r²SCAN+SOC run on molybdenum diphosphide (space group Cmc2_1, #36), point defect As_{P} (5-fold site), 4.17% As finished: mean density of states in a window of roughly ±0.4 eV centred on EF = 0.164 states/eV per atom